Computed values

DFT (PBE) predicts that ordered Sn<sub>0.2</sub>Ge<sub>0.8</sub> (I-4m2) has a formation energy per atom of 0.0 eV per atom.